DFT results

According to r2SCAN meta-GGA, Y3Cu3Al8 (Immm) has a states at the Fermi level of 0.38 per eV per atom.